compound & space group & system & theory & remark & result \\
\hline
Au₂Rh₃Sc & #164 & - & r2SCAN & - & shear modulus 54 GPa; Young's modulus 147 GPa \\
(71-1) Ti₉O₂N₈ surface & #12 & - & r2SCAN & - & work function 2.96 eV \\
Zn₂Ag₃KCl₈ & #31 & - & r2SCAN & - & volume 26.3 Å³/atom \\
Cu2Al2Si3P4Se4 & P-4 & - & HSE06 & - & calculated band gap 1.95 eV \\
Ni2IrPt & P4/mmm & - & r2SCAN & - & net moment 0.00 μB/atom \\
(100) ZnPt₈ surface & #139 & - & r2SCAN & - & work function 5.19 eV \\
AgMg3PdVO4(PO4)2 & C2/c & (110) surface & r²SCAN+rVV10 & - & ionization energy 5.36 eV \\
Ir2CuB & P63/mmc & - & r2SCAN & - & net moment 0.00 μB/atom \\
BiPO4 & I41/amd & - & r2SCAN & - & shear modulus 34 GPa; Young's modulus 93 GPa \\
RhPt₇O₁₅F & #6 & - & B3LYP & - & volume 11.1 Å³/atom \\
WAs₂O₇ & #5 & - & r²SCAN+U & - & energy of formation -1.62 eV/atom \\
(110) sodium thioantimonate surface & #5 & - & LDA & may be polar & surface energy 0.34 J/m2 \\
(010) CoFe₂Ta₂TiAs₃ surface & #44 & no spin & r2SCAN & may be polar & surface energy 2.27 J/m2 \\
Rh2TiGa & P4/mmm & - & PBEsol & - & energy of formation -0.80 eV/atom \\
ZnSnB₂O₆ & #148 & - & r²SCAN+rVV10 & - & density 5.25 g/cm³; energy above competing phases 6 meV/atom; cohesive energy 5.74 eV/atom \\
Sc₃HoSe & #57 & - & r2SCAN & - & volume 24.8 Å³/atom \\
PbZr3O8 & I-42m & - & r2SCAN & - & calculated band gap 2.67 eV \\
CoNi2B & Pnma & (110) surface & r2SCAN & - & surface energy 2.41 J/m2 \\
Cu₂TlO₄ & #88 & - & r²SCAN+U+rVV10 & - & bulk modulus 162 GPa \\
(11-20) hexagonal delafossite CuYO₂ surface & - & against: GaAs & HSE06, as a correction to r²SCAN+rVV10 & - & ionisation energy by HSE06 4.77 eV; electron affinity by HSE06 0.80 eV \\
Sb₂SiO₅ & #14 & - & HSE06 & - & calculated band gap 4.20 eV \\
Ti5WPt7Ge5Sb2 & P1 & - & r2SCAN & - & energy of formation -0.73 eV/atom \\
Cs₄Rb₈Cu₁₂SbO₃₂As₇ & #160 & missing O atom & the study of a defect (r²SCAN, against HSE06's band edges) & - & mid-gap formation energy of an O vacancy at the oxygen-poor limit -0.48 eV \\
Hf₁₅Bi₆CsN₁₂ & #162 & - & r2SCAN & - & bulk modulus 75 GPa \\